Computed values

At the PBE+D3 level, tetragonal GaBaLiP₂ in I4̄m2 (+1% uniaxial strain along [001]) shows a cell volume per atom of 21.2 Å³ per atom.
At the PBEsol level, orthorhombic Cd₂BaSb₂ in Cmc2₁ shows a formation energy of -0.45 eV/atom.
At the PBEsol+D3(BJ) level, rhombohedral ordered CdSe₀.₅Te₀.₅ in R3m shows a frequency of the lowest Γ-point optical mode (negative values denote imaginary frequencies) of 24.70 cm-1.
According to PBE, a 2D form of InI (-0.8% biaxial strain in its plane) has an EA of 2.60 eV.
At the r²SCAN level, trigonal GaIn₂AsSb₂ in P3m1 shows a frequency of the lowest Γ-point optical mode (negative values denote imaginary frequencies) of 36.36 cm-1.
At the PBE level, Li2F in P-3m1 (+1.6% uniaxial strain along [11-20]) shows a calculated electronic band gap of 0.00 eV.
According to r²SCAN, cubic ordered Ba₀.₅Sr₀.₅ZrO₃ in Fm3̄m has a frequency of the lowest Γ-point optical mode (negative values denote imaginary frequencies) of -138.1 cm-1.
According to r²SCAN, orthorhombic ZnCd₂NiMg₂ in F222 (+2% uniaxial strain along [100]) has a largest Cd–ligand distance in the first coordination shell of 3.552 Å and an average Poisson strain of -0.608 %.
At the r²SCAN level, monoclinic ordered Y₃In₀.₅Al₀.₅N₄ in C2/m shows a calculated lowest direct bandgap of 1.258 eV.
At the SevenNet-l3i5 (machine-learned potential) level, LiBiO3 in R-3c (remark: without LO-TO splitting) shows a highest optical phonon frequency at Γ of 603 cm-1.
According to PBE, monoclinic ordered Cd₀.₇₅Zn₀.₂₅S in Pm (-0.5% biaxial strain in the (001) plane) has a calculated lowest direct bandgap of 1.238 eV.
At the PBE+D3(BJ) level, rhombohedral CuHP₂O₆ in R32 (remark: doubtful: it includes the strain energy of another functional's geometry) shows a formation energy of -0.92 eV/atom.
According to r²SCAN, tetragonal ordered InAs₀.₅Sb₀.₅ in P4̄m2 has a bulk elastic modulus of 50 GPa.
At the PBEsol level, triclinic ReSb₄ in P1̄ (-1% biaxial strain in the (100) plane) shows a largest Re–ligand distance in the first coordination shell of 2.711 Å and a strain component in the direction normal to (100) of 0.680 %.
At the PBE0 level, orthorhombic Sb₂S₃ in Pnma (+1.5% uniaxial strain along [010], other dimensions held) shows a calculated electronic band gap of 2.48 eV. As measured, unstrained Sb2S3 (antimonite, Pnma) has a band gap of 1.7 eV.
According to PBE0@PBE, palmierite-type Ba₃P₂O₈ has a calculated lowest direct bandgap of 7.909 eV.
According to PBEsol, monoclinic Y₃GaSc₂N₆ in Cm has a formation energy of -1.58 eV/atom.
According to PBE, rhombohedral ZrLiS₂ in R3m has a frequency of the lowest Γ-point optical mode (negative values denote imaginary frequencies) of 152.7 cm-1.
According to PW91, β-CuCl (-1% uniaxial strain along [1-100]) has an E(ε) − E(0) of 0.200 meV per atom and a σ (uniaxial, tension positive) of -0.286 GPa.
According to GW (G₀W₀@PBE), PbF2 in Fm-3m has a calculated lowest direct bandgap of 6.520 eV. Experimentally, it has a band gap of 5.0 eV (cubic).
According to PBEsol, hexagonal ReBa₃H₇ in P6₃/mmc (on the lattice of Sr3ReH7) has a calculated electronic band gap of 0.27 eV.
At the GFN1-xTB (tight binding) level, NaAg4Br5 in C2/m (+0.8% biaxial strain in the (001) plane) shows a CBM effective mass of 0.52 m₀.
At the PBEsol level, hexagonal NiIrRu₂ in P6̄m2 shows a calculated density of 14.54 g/cm3, an average nearest-neighbor distance of 2.570 Å, an a of 2.675 Å, a unit cell dimension c of 8.347 Å and a mean distance d_avg of the 12 nearest atoms from the Ir site of 2.662 Å.
At the LDA level, rhombohedral Sc₃Y₂N₅ in R3̄m (+1% biaxial strain in the (0001) plane) shows a strain component in the direction normal to (0001) of -0.516 %.